First-principles data

r2SCAN gives Sc3Ti3W2Zn4 (I4/mmm) a volumetric mass density of 7.323 g/cm^3, a mean nearest-neighbor separation of 2.767 Å, a unit cell dimension a of 4.577 Å, a unit-cell edge length c of 19.65 Å, a Ti–neighbour distance averaged over the 8 closest atoms of 2.816 Å and a Sc–neighbour distance averaged over the 8 closest atoms of 2.814 Å.

DD-r2SCANH gives GaAl5Sb5As (Cm) a computed electronic band gap of 1.61 eV.

r2SCAN predicts that Zn4CuSi (P4/mmm) has an electrical resistivity at 300 K of 7.7 μΩ cm.

r2SCAN gives Au3Ag2Sn (R32) (fixed Au3In2Sn cell) a ρλ along the c-axis of 15.45 10⁻¹⁶ Ω m².

PBEsol gives Mn2P (P4/nmm) (remark: not the ground state; without LO-TO splitting) an ω_max(Γ) of 462 cm^-1.

PBEsol predicts that HfV3N4 (I4/mmm) has a computed electronic band gap of 0.00 eV.

HSE06 predicts that CaB2C2 (Pnnm) has an atomic volume of 10.9 Å3/atom.

PBEsol gives NaCuSe (P63/mmc) a stiffness matrix element C44 of 14.00 GPa, a VRH Poisson's ratio of 0.277, a polycrystalline longitudinal sound velocity of 3.997 km/s, a shear sound speed (polycrystalline) of 2.220 km/s and a Debye temperature derived from elastic moduli of 272.4 K.